First-principles data

## PaZr (P4/mmm, tetragonal)
DFT-r2SCAN results
bulk modulus B: 86 GPa

## V₆CrSi (Pm3̄, cubic)
DFT-r2SCAN results
bulk modulus B: 186 GPa

## Ho₃IrB₇ (Cmcm, orthorhombic)
DFT-r2SCAN results
bulk modulus B: 187 GPa

## rhodonite (manganese(II) metasilicate)
r²SCAN+U results
bulk modulus B: 102 GPa
measured: MnSiO3 (clinopyroxene P21/c): bulk modulus 102 GPa

## LiCu3Ge (P21/m)
DFT-r2SCAN results
bulk modulus B: 108 GPa

## Ti₂FeRu₂Rh₃B₂ (Pbam, orthorhombic)
DFT-r2SCAN results
bulk modulus B: 249 GPa

## Y₆C₃Te₂ (C2/m, monoclinic)
DFT-r2SCAN results
bulk modulus B: 77 GPa

## TaSiAs (P4/nmm, tetragonal)
DFT-PBEsol results
bulk modulus B: 174 GPa